First-principles data

B2GP-PLYP-D3(BJ)//ωB97X-D3(BJ) predicts that the gas-phase dissociation CHF=CH → CHF + CH (parent molecule: 2-fluorovinyl radical) (remark: not checked against measurements) has a 0 K bond dissociation energy of 6.44 eV.
ωB97M-V//ωB97X-D3(BJ) predicts that the gas-phase dissociation Sn(SMe)4 → Sn(SMe)3 + SMe (remark: not checked against measurements) has a 0 K bond dissociation energy of 2.81 eV.
r2SCAN-D4//ωB97X-D3(BJ) predicts that the gas-phase dissociation tBu → CMe2 + CH3 (parent molecule: tert-butyl radical) (remark: not checked against measurements; a ground state's spin is unsure) has a 0 K bond dissociation energy of 4.11 eV.
ωB97M-V//ωB97X-D3(BJ) gives the removal of one hydrogen atom from an isolated AcOH molecule to leave CH2C(O)OH (parent molecule: acetic acid) (remark: not checked against measurements) a 0 K bond dissociation energy of 4.18 eV.
PBE0-D3(BJ)//ωB97X-D3(BJ) gives the gas-phase dissociation SnH2I → SnHI + H (remark: not checked against measurements) a 0 K bond dissociation energy of 1.60 eV.
r2SCAN-D4//ωB97X-D3(BJ) gives the gas-phase dissociation PO(OMe) → PO + OCH3 (remark: not checked against measurements) a 0 K bond dissociation energy of 4.11 eV.
B2GP-PLYP-D3(BJ)//ωB97X-D3(BJ) gives the removal of one hydrogen atom from an isolated GaH(NH2) molecule to leave Ga(NH2) (remark: not checked against measurements) a 0 K bond dissociation energy of 1.24 eV.
r2SCAN-D4//ωB97X-D3(BJ) gives the gas-phase dissociation tBuNH2 → NHtBu + H (parent molecule: tert-butylamine) (remark: not checked against measurements) a 0 K bond dissociation energy of 4.04 eV.